Calculated properties

Task: estimate the r²SCAN+rVV10 on rev-vdW-DF2 geometries result for an ordered monolayer of the amine C12H27N (R-NH2 → RNH2*, R = dodecyl) on Pt(111) (clean surface) (packing density 3.75 molecules/nm², 1 per supercell) (remark: not checked against measurements).
Answer: grafting energy per molecule from the vapour onto the ungrafted surface (favourable when negative) -2.24 eV and work function of the bare surface 5.84 eV

Task: estimate the HSE06 hybrid DFT result for a Ge–H defect pair (Ge_Y–Hᵢ) in cubic Y₂O₃ (charge +1, spin 1/2, on the Y site with 6 O at a mean 2.28 Å, about C1 symmetry, nucleus: Y with 6 O at 2.22 to 2.33 Å, 3.71 Å from the atom with the most spin) (remark: this charge is never the stable one; the isotropic part lacks core polarization).
Answer: isotropic part of the ⁸⁹Y hyperfine tensor -7.47 MHz and A_dip(⁸⁹Y) (A∥ = A_iso + 2A_dip) -0.74 MHz

Task: estimate the DD-r²SCAN result for Nb on Hf's site next to Sc on Hf's site in monoclinic HfO2 in P21/c (in its lowest form at each charge) (remark: the supercell may bias an open shell's anisotropy; not checked against measurements).
Answer: slope of defect formation energy vs. (001) biaxial tensile strain, charge state -1, Fermi level at VBM 7 meV/% and slope of defect formation energy vs. tensile strain, uniaxial stress along [100], charge -1, Fermi level at the valence band edge -39 meV/%

Q: What does PW6B95-D3(BJ)//ωB97X-D3(BJ) give for the gas-phase reaction Cu(dmap)2 + OH → Cu(CH₃N(CH₂)CH₂CH(CH₃)O)(dmap) + H₂O (dmap: 1-dimethylamino-2-propoxide) (remark: the same calculation in ωB97M-V missed its lab check on transition metals' reaction enthalpies)?
A: The ΔH_rxn at 298 K is -170.9 kJ mol⁻¹.

Task: estimate the rev-vdW-DF2 result for the band of the symmetric N-H stretch of weakly hydrogen-bonded NH2 bonded to Hf and Si (one mode per cell) at the reacting site before the step N-Hf(NH2)(NEtMe)2* + NH3 → N-Hf(NH2)2(NEtMe)* + HNEtMe (earlier: Hf(NEtMe)4 binds at N-H and loses NEtMe as HNEtMe, then NH3 replaces the grafted group's NEtMe with NH2, releasing HNEtMe) on β-Si₃N₄(0001) with 6.0 NH₂/nm² and 6.0 NH/nm² (computational cell 1.5 nm² in area) (remark: not checked against measurements).
Answer: out-of-plane IR intensity per cell 0.1 km/mol

Q: What does DFT (PBEsol) give for the band of the antisymmetric deformation of CH3 bonded to C (4 modes per cell) at the reacting site after the step ZnEt* → Zn* + Et* (earlier: ZnEt2 dissociates at its bond to Et) on bare Ru(0001) (1.0 nm² cell) (remark: not checked against measurements; the product may have lower forms)?
A: The out-of-plane IR intensity per cell is 5.0 km/mol.

Task: estimate the PBEsol on HSE06 geometries result for Sn on Zr's site in monoclinic ZrO2 in P21/c (charge -1, spin 1/2, about C1 symmetry, nucleus: O with 3 Zr at 2.13 to 2.23 Å and 1 Sn at 2.34 Å, 2.34 Å from the atom with the most spin) (remark: this charge is never the stable one).
Answer: a_iso(¹⁷O) -38.6 MHz, ¹⁷O anisotropic hfi parameter (A∥ − a)/2 -6.17 MHz, ¹⁷O nuclear quadrupole coupling e²Qq/h -1.24 MHz and spin density integrated over the atom's Voronoi cell 0.057 electrons

Q: What does r²SCAN+rVV10 give for Ru at the Ge position (RuGe) in Ge₄Se₃S in P1̄ (ordered alloy, Wyckoff 2i, site coordination 1 S + 2 Se, d_avg = 2.53 Å)?
A: The distance between Ru and its nearest neighbor S in the 0 charge state is 2.45 angstrom, the off-center displacement of Ru (charge state 0) is 0.94 angstrom, the distance between Ru and its nearest neighbor S in the -1 charge state is 2.46 angstrom and the off-center displacement of Ru (charge state -1) is 0.92 angstrom.

Task: estimate the r2SCAN meta-GGA result for an extra Mo atom in amorphous Y2O3 (charge 0, mean over cells' lowest sites) (remark: this method missed its lab check; a learned potential made the glass; charge or spin leaves the guest in some cells).
Answer: NN distance around Mo 2.05 angstrom

Task: estimate the rev-vdW-DF2 result for AlH(CH₃) on RuAl(100) with Al termination and an Cl precoverage of 5.6 per nm² (slab area 1.07 × 10⁻¹⁴ cm² per cell) (remark: the search may have missed a lower arrangement of the layer).
Answer: shortest bond from adsorbate Al to surface Al 2.58 angstrom, minimum adsorbate–surface Al–Ru distance 2.66 angstrom, minimum adsorbate–surface H–Al distance 1.73 angstrom, intra-adsorbate Al–C bond length 1.97 angstrom, longest carbon-hydrogen bond length in the adsorbate 1.11 angstrom and intra-adsorbate Al–H bond length 1.73 angstrom

Task: estimate the DD-PBE0 result for F at an interstitial site in a-In₂O₃ (site where it relaxes to a fluoride ion in the -1 charge state, d(F–In) = 2.30, 2.33, 2.35 Å, E_F = E_C, μ_F = ½E(F₂)) (remark: a learned potential made the glass; not checked against measurements; one site in one model).
Answer: E_form, charge state -1 -2.87 eV

Task: estimate the r2SCAN meta-GGA result for an O atom (bonded to 3 In and 1 Zn; 3.55 Å from the defect) at an O vacancy (charge +2; the missing O was bonded to 3 In and 1 Zn; nearest metals Zn at 1.8 Å, In at 2.5 Å, In at 2.7 Å, In at 2.7 Å and Zn at 3.0 Å) in amorphous In-Zn mixed oxide with a molar In-to-Zn ratio of 1:1 (remark: such values missed their lab check; a learned potential made the glass; includes a lasting rearrangement of the glass).
Answer: ¹⁷O quadrupolar coupling constant C_Q -2.59 MHz and η_Q 0.42

Q: What does DD-r²SCAN give for a B interstitial (Bᵢ) in C in Fd3̄m (spin-polarized, total moment 1 μB at charge state 0 and 0 μB at charge state -1) (remark: the same atoms are lower as another defect; may be a broken-symmetry spin state; it has rearranged away from the named sites; such values missed their lab check)?
A: The E(q = 0, R_eq of q = -1) − E(q = 0, R_eq of q = 0) is 0.37 eV, the S (q = 0, from the q = -1 geometry) is 7.2, the effective mode energy in charge state 0, one-dimensional 0/-1 configuration coordinate is 52 meV, the E(q = -1, R_eq of q = 0) − E(q = -1, R_eq of q = -1) is 0.47 eV, the S (q = -1, from the q = 0 geometry) is 7.0 and the effective mode energy in charge state -1, one-dimensional 0/-1 configuration coordinate is 68 meV.

Q: What does HSE06 ΔSCF on r²SCAN+rVV10 geometries give for an O atom (in CHNiO2; bonded to C and Ni; one of 2 alike) of the adsorbed product of the step O-Ni(C5H5)* + HCOOH → O-Ni(O2CH)* + CpH (earlier: NiCp2 binds at O-H and loses Cp as CpH) on OH-terminated α-cristobalite SiO₂(101) bearing 4.9 single Si–OH groups per square nanometer (adsorbed at an areal density of 0.61/nm²) (remark: its lab check passed, but had no case like this; the product may have lower forms)?
A: The BE(O 1s) relative to E_vac of the surface prior to adsorption (single-line experimental calibration) is 538.10 eV and the O 1s chemical shift referenced to the substrate's own O 1s line is 0.14 eV.

Task: estimate the PBE0-D3(BJ) on r²SCAN+rVV10 geometries result for the reaction Hf-O + H2 → Hf-H + H-O of one molecule with one Hf-O bond in Hf₂Si₂O₅N₂ in non-crystalline form (at one 1.96 Å bond picked for a low transition state, with the attacked Hf bonded to 4 O and 2 N, and the leaving O to 1 Si and 1 Hf at an angle of 131° to the bond) (remark: a learned potential made the glass; the attacked bond doesn't fully break).
Answer: calculated Γ-point band gap of the cell at the transition state 5.04 eV and calculated product-state energy gap of the cell at the Gamma point 5.08 eV

Task: estimate the r2SCAN meta-GGA result for a Ga atom (bonded to 4 O at 1.82 to 1.92 Å) in amorphous In-Ga oxide (In:Ga = 2:1) (defect-free, quenched sample 4) (remark: such values missed their lab check; a learned potential made the glass).
Answer: ⁷¹Ga quadrupolar coupling constant C_Q -17.8 MHz and η_Q 0.66

Task: estimate the r²SCAN+rVV10//rev-vdW-DF2 result for the reaction C6H6* → cyclo[CCHCHCHCHCH]* + H* on Ru/Si-terminated CsCl-type RuSi(110) precovered with 14.4 Si per nm² (slab area 0.97 × 10⁻¹⁴ cm² per cell) (remark: the same calculation in rev-vdW-DF2 missed its lab check on clean surfaces' barriers; it binds differently on the clean surface).
Answer: change in transition-state energy from the clean surface, with both energies relative to the gas 0.48 eV

Q: What does r²SCAN+rVV10//rev-vdW-DF2 give for the reaction Mo(C6H6)2(g) + Si2Cl6(g) + 3 H2(g) → MoSi2(s) + 2 C6H6(g) + 6 HCl(g) (remark: this method missed its lab check, putting depositions too far uphill)?
A: The reaction energy (electronic) is 1.62 eV, the reaction free energy ΔG(T = 200 °C, p_i = 1 bar for each gas) is -0.55 eV, the reaction free energy ΔG(T = 300 °C, p_i = 1 bar for each gas) is -1.00 eV and the reaction free energy ΔG(T = 400 °C, p_i = 1 bar for each gas) is -1.44 eV.

Q: What does r²SCAN on r²SCAN+rVV10 geometries give for an N atom (bonded to 2 C and Zr) of intact adsorbed ZrCp(NMe2)3 on adsorbate-free Al (111) facet (adsorbed at an areal density of 0.91/nm²) (remark: partly dissociated, with a bond stretched by over 18%; the hole is probably overscreened in this small cell; a charge-transfer final state, so the main line may lie higher)?
A: The final-state Bader charge of N, including the core-hole charge is -1.18 e and the Bader electrons gained by the adsorbate upon core-hole creation (overestimates the charge transfer) is 0.78.

Q: What does ωB97M-V/SMD//B3LYP-D4 give for the Si–Ge oxidation reaction between HO₂⁻ and the Si(GeH₃)(OH)₂–GeH₃ molecular cluster model of SiGe in aqueous solution (1 M etchant, +4 explicit H2O, multi-step oxidation) (remark: this method missed its lab check)?
A: The Gibbs energy change ΔG for forming the prereaction complex from the separated reactants at 25 °C is -15.8 kJ mol⁻¹, the free energy of the Si–O bond-forming transition state TS1 relative to the isolated reactants at 25 °C is 18.2 kJ mol⁻¹, the free energy ΔG of the reaction intermediate referenced to infinitely separated reactants (adduct, 25 °C) is -8.1 kJ mol⁻¹, the Gibbs free energy of TS2 (Ge–O bond formation, Si–Ge and O–O bond cleavage, H transfer) relative to the separated reactants at 25 °C is 19.3 kJ mol⁻¹ and the free energy of the product complex with respect to the isolated reactants at 25 °C is -485.8 kJ mol⁻¹.

Q: What does r²SCAN+rVV10 give for a shorted capacitor of wurtzite Ga0.67Sc0.33N (0001) between Zr-ended ZrB2(0001) electrodes (8 cation planes thick, ordered alloy with zigzag chains of the rarer cation, AlB2-type ZrB2 strained to fit the film, single domain) (remark: the same calculation in HSE06 missed its lab check; an interface reacted; carriers spilled into the film in r2SCAN+rVV10, so barriers and fields reflect a pinned band edge, not the interface)?
A: The n-type SBH (polarization away from the interface) is -0.29 eV, the φ_Bn at the interface where P points from the film into the electrode is 1.71 eV, the φ_Bp at the interface where P points from the electrode into the film is 3.77 eV and the hole barrier height for polarization directed toward the interface is 1.78 eV.

Q: What does rev-vdW-DF2 give for adsorbed CO on Mo(110) with preadsorbed C at 11.6 atoms/nm² (slab area 1.12 × 10⁻¹⁴ cm² per cell) (remark: the surface itself rearranges; the layer rearranges into a lower form than its reference; the search may have missed a lower arrangement of the layer; may include a further rebuilding of the surface)?
A: The net Bader charge of the adsorbate is -0.51 e, the change in work function due to adsorption is 0.12 eV and the harmonic ν_max of the adsorbate is 1835 1/cm.

Task: estimate the r2SCAN meta-GGA result for an O atom (bonded to 4 Zn; 3.16 Å from the defect) at an O vacancy (charge 0; the missing O was bonded to 1 Ga and 3 Zn; nearest metals Zn at 1.5 Å, Zn at 1.6 Å, Zn at 1.6 Å, Ga at 2.6 Å and Zn at 3.2 Å) in amorphous Ga-Zn mixed oxide with a molar Ga-to-Zn ratio of 1:5 (remark: such values missed their lab check; a learned potential made the glass).
Answer: ¹⁷O quadrupolar coupling constant C_Q -2.09 MHz and η_Q 0.16

Q: What does r2SCAN meta-GGA give for an extra Ru atom in amorphous MgAl2O4 (charge -1, mean over cells' lowest sites) (remark: a learned potential made the glass)?
A: The Ru Bader charge is -0.86 e and the spin moment of the whole cell (N↑ − N↓) is 1 μB.